DFT results

[r²SCAN] trigonal AgH6Rb2Rh (#164), -4.5% equibiaxial strain in (0001): strain normal to the (0001) plane = 0.134 %
[LDA] trigonal Ag2Rh3Sb (#164), +2.4% equibiaxial strain in (0001): density of states within about 0.2 eV of the Fermi level = 0.969 states/eV per atom
[HISS] LaPdAs (I41md): density of states within about 0.2 eV of the Fermi level = 0.219 states/eV per atom
[PET-OMAD-S+D3(BJ) (machine-learned potential)] tetragonal CuLiNaPS4 (#82) (remark: doubtful: it relaxed to a cell whose proportions differ from the given one's by over 8%): volume = 18 Å³/atom